{"compound": "SnZr2Mg", "space_group": "I4/mmm", "system": "neutral Zr-on-Mg antisite defect, 36-site supercell", "method": "DFT-PBEsol", "density of states within about 0.4 eV of the Fermi level [states/eV per atom]": 0.690}